With r2SCAN, we obtain for Rh2IrSn4 (space group C2/m) a field gradient Vzz (Ir) of 12.1 ×10²¹ V/m², a field gradient's asymmetry (Ir) of 0.22, a quadrupole coupling size (Ir) of 239 MHz and a highest NQR line (Ir) of 120 MHz.
Calculations on a Bi2Se3/SnSe2 van der Waals heterostructure with r2SCAN+rVV10 with HSE06 band edges yield an electron barrier from the lower sheet into the upper of -0.451 eV.